Computed values

compound & space group & case & theory & remark & result \\
\hline
HgSn₂Se₂Te & P3m1, #156 & - & DFT (PBEsol) & - & electronic DOS in a window of about ±0.2 eV centered on the Fermi energy 0.329 states/eV per atom \\
Li₅H₄F & R3̄m, #166 & - & AM05 & - & V/N 8.1 Å^3/atom \\
In₃AlO₆ & P6̄m2, #187 & uniaxial strain ∥ [112̄0]: -0.8% & DD-r²SCANH & - & calculated energy band gap 3.62 eV \\
Ag₄Ti₂S₂Te₃Se & P1, #1 & - & PET-OMat-S (machine-learned potential) & - & V/N 27.6 Å^3/atom \\
BeGa₂SiN₄ & I4̄2m, #121 & - & r2SCAN meta-GGA & - & V/N 9.8 Å^3/atom \\
PtIr₂ & P3̄m1, #164 & - & DFT (PBEsol) & - & bulk resistivity at room temperature 7.3 μΩ·cm \\
AlGeSe & R3̄m, #166 & - & rev-vdW-DF2 & - & V/N 24.6 Å^3/atom \\
Nb₄C₂SiSn & P6̄m2, #187 & using the Hf₄C₂SiSn cell parameters & WC & - & electronic DOS in a window of about ±0.2 eV centered on the Fermi energy 0.546 states/eV per atom \\
TiS3 & Cmcm & +1.5% biaxial strain in the (010) plane, other dimensions held & rVV10 & - & energy relative to the unstrained structure 3.988 meV per atom; avg. in-plane stress (+ = tension) 2.135 GPa \\
Pb₂Si₃Ge₅ & R3m, #160 & - & DFT-LDA & - & formation energy per atom 0.17 eV/atom \\
LaRu₂Ga₂C & P4/mmm, #123 & - & DFT-LDA & doubtful: it includes the strain energy of another functional's geometry & formation energy per atom -0.43 eV/atom \\
LaTiPt2Ge2 & P-3m1 & on the lattice of LaScPt2Ge2 & DFT (PBEsol) & - & nearest-neighbor distance averaged over all atoms 2.696 Å; ⟨dNN⟩ (Ti site, 12-fold coordination) 2.861 Å \\
MoSi2-type AlAu2 & I4/mmm & - & PET-OMAD-S (machine-learned potential) & - & V/N 16.1 Å^3/atom \\
Ga₅AlN₆ & Cmmm, #65 & (001)-plane biaxial strain: -2% & r2SCAN meta-GGA & - & lowest zone-center optical phonon frequency (negative if imaginary) 133.4 cm⁻¹; mean clamped-ion dielectric constant 6.636; direction-averaged n(0) 2.576 \\
LaAuZn₂Sn & I4mm, #107 & - & DFT (PBEsol) & - & lowest zone-center optical phonon frequency (negative if imaginary) 30.19 cm⁻¹ \\
Sb₂BiPTe₂Se₄ & Cm, #8 & - & r²SCAN+rVV10 & doubtful: it includes the strain energy of another functional's geometry & mixing energy relative to SbBiTeSe₂ and SbPTeSe₂ in the Cm structure -6.333 meV per atom \\
MgZnSi₂P₄ & I4̄, #82 & - & DFT (PBEsol) & - & mh* (harmonic average over directions) 0.304 m0; VRH shear modulus G 41.66 GPa; polycrystalline Young's modulus (Hill) 107.2 GPa; elastic constant C11 125.6 GPa; elastic constant C12 60.57 GPa; elastic constant C13 67.15 GPa \\
TaNiSi & F4̄3m, #216 & (001)-plane biaxial strain: -2% & DFT-LDA & - & electronic DOS in a window of about ±0.2 eV centered on the Fermi energy 0.711 states/eV per atom; ⟨vF⟩ 3.942 10⁵ m/s; energy relative to the unstrained structure 12.01 meV per atom; avg. in-plane stress (+ = tension) -6.812 GPa \\
Al3As2Sb & I-4m2 & at 4 GPa & rSCAN & - & calculated lowest direct band-gap energy E_dir 1.647 eV \\
Nb₂MoZn & P4/mmm, #123 & - & HSE06 hybrid DFT & doubtful & ⟨vF⟩ 5.027 10⁵ m/s \\
Cd₅S₂Se₃ & I4̄m2, #119 & - & r2SCAN meta-GGA & - & lowest zone-center optical phonon frequency (negative if imaginary) 35.17 cm⁻¹; κl,avg (300 K) 7.510 W/(m K); in-plane (⊥ c) lattice thermal conductivity at 300 K 7.958 W/(m K); κl,avg (300 K, no isotope scattering) 7.717 W/(m K) \\
MgY₂ZrN₄ & I4̄2m, #121 & - & MACE-MPA-0 (machine-learned potential) & - & elastic constant C44 50.48 GPa; νH 0.344; speed of sound (longitudinal, polycrystalline) 6.009 km/s; aggregate shear-wave velocity VS 2.933 km/s; θD from elastic constants 384.6 K \\
Ti₄InC₂Se & P6̄m2, #187 & - & AM05 & - & calculated energy band gap 0.00 eV \\
TaAg2 & Cmcm & - & HSE06 hybrid DFT & - & aggregate shear-wave velocity VS 1.855 km/s; θD from elastic constants 240.1 K \\